Task: estimate the rev-vdW-DF2//r2SCAN+rVV10 result for the reaction [C5H9O2]* + Hf(NMe2)4 → NMe2* + [C5H9O2]Hf(NMe2)3 (Hf(NMe2)4 = tetrakis(dimethylamido)hafnium) at a full inhibitor layer of pivalic acid (bound by tBuCOOH + NH2* → C5H9O2* + NH3; 3.4 per nm²), less one molecule per cell, on a-Si<sub>3</sub>N<sub>4</sub> slab terminated by NH<sub>2</sub> (4.3 nm⁻²) and NH (4.3 nm⁻²) (supercell area of 1.16 nm²) (remark: not checked against measurements; from a constrained structure, not a true saddle; its edge-sharing tetrahedra may be unusually reactive; one patch of a glass that a learned potential made; the slab has a lower form).
Answer: transition-state energy relative to the separated reactants 3.10 eV and E<sub>TS</sub> − E<sub>IS</sub>, with the adsorbed state as initial state (IS) 3.82 eV

Q: What does optB88-vdW//r2SCAN+rVV10 give for the reaction Ru(EtCp)2 → C14H17Ru* + H* (by C-H scission; Ru(EtCp)2 = bis(ethylcyclopentadienyl)ruthenium) at a full inhibitor layer of pyridine (bound by pyridine → pyridine*; 2.5 per nm²), less one molecule per cell, on pristine Ru(0001) (supercell area of 1.57 nm²) (remark: not checked against measurements)?
A: The transition-state energy relative to the separated reactants is 0.12 eV, the E<sub>TS</sub> − E<sub>IS</sub>, with the adsorbed state as initial state (IS) is 1.47 eV, the TS energy on the inhibited surface relative to that on the uninhibited surface, each at its best site is 1.79 eV and the energy of the adsorbed products relative to the separated reactants is -0.30 eV.

Q: What does rev-vdW-DF2//r2SCAN+rVV10 give for the reaction Mo(CO)6 → Mo(CO)5* + CO at a full inhibitor layer of bis(dimethylamino)dimethylsilane (bound by SiMe2(NMe2)2 + H* → SiC4H12N* + C2H7N; 2.1 per nm²) on a-SiO<sub>2</sub> (4.1 OH/nm²) (supercell area of 1.45 nm²) (remark: not checked against measurements; one patch of a glass that a learned potential made; the slab has a lower form)?
A: The transition-state energy relative to the separated reactants is 1.15 eV, the E<sub>TS</sub> − E<sub>IS</sub>, with the adsorbed state as initial state (IS) is 1.61 eV, the TS energy on the inhibited surface relative to that on the uninhibited surface, each at its best site is 0.63 eV, the energy of the adsorbed products relative to the separated reactants is 0.98 eV and the reaction energy to the fully separated products, referenced to the separated reactants is 1.08 eV.

Task: estimate the ωB97M-V//r2SCAN+rVV10 result for the reaction [C5H7O2]* + AlMe2(OiPr) → Me* + [C5H7O2]AlMe(OiPr)* (AlMe2(OiPr) = isopropoxodimethylaluminium) at a full inhibitor layer of acetylacetone (enol) (bound by Hacac + OH* → C5H7O2* + H2O; 3.6 per nm²), less one molecule per cell, on a-Al<sub>2</sub>O<sub>3</sub> (7.2 OH/nm²) (supercell area of 1.11 nm²) (remark: not checked against measurements; a higher saddle may lie on the way; one patch of a glass that a learned potential made; the slab has a lower form).
Answer: transition-state energy relative to the separated reactants -0.26 eV and E<sub>TS</sub> − E<sub>IS</sub>, with the adsorbed state as initial state (IS) 1.32 eV

Q: What does r2SCAN+rVV10 give for the reaction HfCl4 → HfCl4* (between the inhibitors) at a full inhibitor layer of (dimethylamino)trimethylsilane (bound by SiMe3(NMe2) → SiC5H14N* + ½ H2; 2.0 per nm²) on bare W(110) (1.48 nm² cell) (remark: not checked against measurements; the inhibitors move aside, over an unknown barrier; the top may be a constrained point on the way into the layer)?
A: The transition-state energy relative to the separated reactants is -0.16 eV and the E<sub>TS</sub> − E<sub>IS</sub>, with the adsorbed state as initial state (IS) is 0.24 eV.

Q: What does optB88-vdW//r2SCAN+rVV10 give for the reaction [C2H3O2]* + Hf(MeCp)2Me(OMe) → Me* + [C2H3O2]Hf(MeCp)2(OMe)* (Hf(MeCp)2Me(OMe) = methoxo(methyl)bis(methylcyclopentadienyl)hafnium) at a full inhibitor layer of acetic acid (bound by AcOH + OH* → C2H3O2* + H2O; 6.7 per nm²), less one molecule per cell, on a-HfO<sub>2</sub> (6.7 OH/nm²) (supercell area of 1.19 nm²) (remark: not checked against measurements; one patch of a glass that a learned potential made)?
A: The transition-state energy relative to the separated reactants is 0.70 eV, the E<sub>TS</sub> − E<sub>IS</sub>, with the adsorbed state as initial state (IS) is 1.74 eV and the energy of the adsorbed products relative to the separated reactants is 0.27 eV.